Q: What does r2SCAN give for Ba₂FN (R-3m)?
A: The C33 is 73.09 GPa, the C44 is 24.77 GPa, the Hill-averaged Poisson ratio is 0.293, the longitudinal sound velocity vl (polycrystalline) is 3.938 km/s, the S-wave velocity of the polycrystalline material is 2.132 km/s and the Debye temperature (elastic) is 249.5 K.